rev-vdW-DF2 run on CH₃O-covered Si-terminated (101̄1) surface of hexagonal MoSi₂, slab cell with a surface area of 1.07 nm² (remark: not checked against measurements; the surface itself rearranges; at best metastable in rev-vdW-DF2) finished: average formation energy per adsorbate at a coverage of 9.4 nm⁻², relative to gas-phase CH₄, H₂O and H₂ = 0.18 eV
ωB97X-D3(BJ) run on gaseous MoHF⁺, quartet, cation of: fluorohydridomolybdenum finished: vibrational wavenumber in the harmonic approximation (mode 1 out of 3, lowest first) = 581 1/cm, vibrational wavenumber in the harmonic approximation (mode 2 out of 3, lowest first) = 777 1/cm, vibrational wavenumber in the harmonic approximation (mode 3 out of 3, lowest first) = 2034 1/cm